DFT results

Si, complex formed by bismuth at a substitutional site and a silicon self-interstitial, charge +1, Cs symmetry, atom: the defect's Si, with 6 Si and 1 Bi as neighbours | r2SCAN meta-GGA | largest eigenvalue of the on-site force-constant matrix (all other atoms held fixed): 10.7 eV/Å² | second-largest eigenvalue of the single-atom Hessian (all other atoms frozen): 7.44 eV/Å² | lowest eigenvalue of the single-atom Hessian (all other atoms frozen): 6.09 eV/Å²
4H-SiC, gallium at the carbon position, 4H polytype, hexagonal (h) C site, charge +2, 3 unpaired electrons, no free-carrier scattering, 1e20 defects/cm³, averaged over directions | r2SCAN + T-matrix and Boltzmann transport (remark: this method missed its lab check on dopants that give free carriers; the defect's scattering is probably a little low; leaves out scattering by the defect's spin or reorientation) | lattice thermal conductivity at 300 K with a boundary scattering length of 20 nm: 23.9 W m-1 K-1 | lattice thermal conductivity at 300 K with a boundary scattering length of 100 nm: 49.5 W m-1 K-1 | lattice thermal conductivity at 300 K with a boundary scattering length of 1000 nm: 82.4 W m-1 K-1
clean AlAs(110), band of the antisymmetric C-H stretch of CH3 bonded to C (6 modes per cell) at the reacting site after the step AsH2C(CH3)3(g) → AsHC(CH3)3* + H* (at two bonded surface atoms (bare Al and bare As)), 1.4 nm² cell | DFT (PBEsol) (remark: the product may have lower forms) | harmonic vibrational frequency (intensity-weighted average): 2991 cm-1
Rh(C$_{2}$H$_{4}$)(acac)/Rh(211), acac: acetylacetonate | rev-vdW-DF2 | length of the longest C-O bond within the adsorbed species: 1.35 angstrom
In-Ga-Zn oxide (amorphous, 1:1:4 metal atomic ratio), 12 Ga atoms, defect-free, quenched sample 1 | r2SCAN with semicore states (remark: such values missed their lab check; a learned potential made the glass) | all-site mean magnitude of C_Q (eQV_zz/h) for ⁷¹Ga: 17.0 MHz | mean absolute value of C_Q (eQV_zz/h) for ⁷¹Ga in the 11 GaO4 units: 16.4 MHz
gaseous BH(OH), name: hydrido(hydroxo)boron | ωB97X-D3(BJ) | harmonic frequency 1 of 6 (lowest to highest): 743 cm-1 | harmonic frequency 2 of 6 (lowest to highest): 872 cm-1 | harmonic frequency 3 of 6 (lowest to highest): 1097 cm-1 | harmonic frequency 4 of 6 (lowest to highest): 1355 cm-1 | harmonic frequency 5 of 6 (lowest to highest): 2584 cm-1 | harmonic frequency 6 of 6 (lowest to highest): 3870 cm-1
amorphous InGaZnO4 of low density (5.24 g/cm³), Ga atom (neighbours O at 1.81, 1.82 and 1.82 Å; H at 1.72 Å; nearest metal Ga at 3.22 Å; 1.72 Å from the defect) at an O vacancy holding two H (charge +2; as one H on metal and a hydroxyl; the missing O was bonded to 2 Ga and 2 Zn; nearest metals Ga at 1.8 Å, Ga at 1.9 Å, Zn at 2.6 Å, Zn at 3.4 Å and Zn at 3.6 Å) | LAK on r2SCAN geometries (remark: such values missed their lab check; a learned potential made the glass; includes a lasting rearrangement of the glass) | gallium-71 quadrupolar coupling C_Q: 21.4 MHz | EFG asymmetry parameter η: 0.83
capture of a free electron by vapor-phase Nb(SH)$_{3}$ with dissociation to Nb(SH)$_{2}$⁻ + SH | PBE0-D3(BJ)//ωB97X-D3(BJ) (remark: not checked against measurements; a ground state's spin is unsure; the neutral has a lower form) | thermodynamic threshold (T = 0 K): 2.05 eV